* pristine Ge(100) in the p(2×2) buckled-dimer reconstruction after an uptake of 1.6 Br atoms nm⁻², recoil ejection of GeBr from the surface, kick along the outward normal to the group GeBr as a whole, which has 3 Ge-Ge bonds to the surface and whose Ge lies 2.18 Å below the highest atom, 1.28 nm² cell at 0 K, one trajectory after a recoil of 6.775 eV: r²SCAN molecular dynamics maximum atomic displacement in the slab as the GeBr clears the surface 1.25 Å
* F/Al(111) at a coverage of 3.6 atoms/nm², recoil ejection of AlF from the surface, kick along the outward normal to the group AlF as a whole with ligands that it shared with its neighbours, which has 8 Al-Al and 1 F-Al bonds to the surface and whose Al lies 3.72 Å below the highest atom, 0.83 nm² cell at 0 K, one trajectory after a recoil of 4.942 eV: r²SCAN molecular dynamics maximum atomic displacement in the slab as the AlF clears the surface 1.27 Å